First-principles data

Within BEEF-vdW, trigonal KAsS2 (P-3m1, #164) is found to have a lowest q = 0 optical phonon frequency ν_opt (minus sign if imaginary) of -76.25 cm^-1.

trigonal H2P2ZrO6 (P-3m1, #164) was studied in SevenNet-l3i5+D3(BJ) (machine-learned potential), where its lowest q = 0 optical phonon frequency ν_opt (minus sign if imaginary) equals -54.28 cm^-1.

tetragonal RbK2ReO4 (I-4, #82) (biaxially strained by -1.6% in the (001) plane) was studied in r2SCAN meta-GGA, where its lowest q = 0 optical phonon frequency ν_opt (minus sign if imaginary) equals 72.42 cm^-1.

Within PET-OMat-S (machine-learned potential), trigonal Sc2AgGa3 (P3m1, #156) is found to have a lowest q = 0 optical phonon frequency ν_opt (minus sign if imaginary) of 99.47 cm^-1.

Within r2SCAN meta-GGA, Cs3RbSe2 (P-4m2) (at 0.5 GPa) is found to have a lowest q = 0 optical phonon frequency ν_opt (minus sign if imaginary) of 41.83 cm^-1, a direction-averaged optical dielectric constant of 3.301, a long-wavelength refractive index n∞ averaged over polarisation directions of 1.817 and a birefringence Δn (ne − no) of 0.001.

Within PET-OMAD-S (machine-learned potential), tetragonal TaRhAu2 (P4/mmm, #123) (remark: doubtful: it relaxed to a cell whose proportions differ from the given one's by over 8%) is found to have a lowest q = 0 optical phonon frequency ν_opt (minus sign if imaginary) of 72.60 cm^-1.

GaAlBN3 (Imm2) was studied in r2SCAN meta-GGA, where its lowest q = 0 optical phonon frequency ν_opt (minus sign if imaginary) equals 209.0 cm^-1.

Within PET-OMAD-S (machine-learned potential), SbInSe2 (Cm) is found to have a lowest q = 0 optical phonon frequency ν_opt (minus sign if imaginary) of 51.05 cm^-1.

Within DFT (PBEsol), full-Heusler TiNi2Sn is found to have a lowest q = 0 optical phonon frequency ν_opt (minus sign if imaginary) of 114.0 cm^-1.

tetragonal V3NbRu2 (P4/mmm, #123) was studied in PET-OMAD-S (machine-learned potential), where its lowest q = 0 optical phonon frequency ν_opt (minus sign if imaginary) equals 102.4 cm^-1.

Within PET-MAD-S 1.6 (machine-learned potential), rhombohedral PdSnF6 (R-3, #148) (biaxially strained by -0.75% in the (0001) plane) is found to have a lowest q = 0 optical phonon frequency ν_opt (minus sign if imaginary) of -75.48 cm^-1.

Within PBEsol+D3(BJ), wurtzite ZnTe (biaxially strained by +1% in the (11-20) plane) is found to have a lowest q = 0 optical phonon frequency ν_opt (minus sign if imaginary) of 32.07 cm^-1.

monoclinic CsBeBrCl2 (Cc, #9) (-2.4% uniaxial deformation along [100]) was studied in DFT (PBEsol), where its lowest q = 0 optical phonon frequency ν_opt (minus sign if imaginary) equals 31.22 cm^-1, its direction-averaged optical dielectric constant equals 2.722 and its long-wavelength refractive index n∞ averaged over polarisation directions equals 1.650.

Within DFT (PBEsol), trigonal Na3In2GaO6 (P-31m, #162) (-2% uniaxial deformation along [0001]) is found to have a lowest q = 0 optical phonon frequency ν_opt (minus sign if imaginary) of 87.41 cm^-1, a direction-averaged optical dielectric constant of 3.824, a long-wavelength refractive index n∞ averaged over polarisation directions of 1.956 and a birefringence Δn (ne − no) of -0.233.

Within MACE-MPA-0 (machine-learned potential), LaRh2Si2P (I4/mmm) is found to have a lowest q = 0 optical phonon frequency ν_opt (minus sign if imaginary) of -68.17 cm^-1.

Within r2SCAN meta-GGA, rhombohedral Ga5N3As2 (R3m, #160) (biaxially strained by +2% in the (10-10) plane) is found to have a lowest q = 0 optical phonon frequency ν_opt (minus sign if imaginary) of 51.81 cm^-1.

orthorhombic Sr2Zn4GaSnGe2 (Amm2, #38) was studied in r2SCAN meta-GGA, where its lowest q = 0 optical phonon frequency ν_opt (minus sign if imaginary) equals 31.73 cm^-1.

hexagonal SrIr5 (P6/mmm, #191) was studied in r2SCAN meta-GGA, where its lowest q = 0 optical phonon frequency ν_opt (minus sign if imaginary) equals -40.81 cm^-1.

tetragonal Ag2ZnPbTe4 (I-4, #82) was studied in r2SCAN meta-GGA, where its lowest q = 0 optical phonon frequency ν_opt (minus sign if imaginary) equals 29.11 cm^-1.

hexagonal CsLuO2 (P6_3/mmc, #194) was studied in DFT (PBEsol), where its lowest q = 0 optical phonon frequency ν_opt (minus sign if imaginary) equals 34.93 cm^-1, its direction-averaged optical dielectric constant equals 4.356, its average lattice thermal conductivity at room temperature equals 7.301 W m-1 K-1, its lattice thermal conductivity perpendicular to the c axis at room temperature equals 8.541 W m-1 K-1, its lattice contribution to the c-axis thermal conductivity at room temperature equals 4.820 W m-1 K-1 and its orientation-averaged phonon thermal conductivity at room temperature for isotopically pure material equals 7.302 W m-1 K-1.

Within EAM (force field), L10 CoPt is found to have a lowest q = 0 optical phonon frequency ν_opt (minus sign if imaginary) of 171.5 cm^-1.

orthorhombic Ti2Nb2SeS (Imma, #74) ([010], [001] shear strain component = +3.38%) was studied in rVV10, where its lowest q = 0 optical phonon frequency ν_opt (minus sign if imaginary) equals 66.48 cm^-1.

Within r²SCAN+D3(BJ)-ATM, tetragonal CaMg2H6 (P4/mmm, #123) (biaxially strained by +2.4% in the (110) plane) is found to have a lowest q = 0 optical phonon frequency ν_opt (minus sign if imaginary) of 124.2 cm^-1, a direction-averaged optical dielectric constant of 3.529 and a long-wavelength refractive index n∞ averaged over polarisation directions of 1.879.

orthorhombic InAl5As6 (C222, #21) was studied in r2SCAN meta-GGA, where its lowest q = 0 optical phonon frequency ν_opt (minus sign if imaginary) equals 73.08 cm^-1, its average lattice thermal conductivity at room temperature equals 30.20 W m-1 K-1 and its orientation-averaged phonon thermal conductivity at room temperature for isotopically pure material equals 30.26 W m-1 K-1.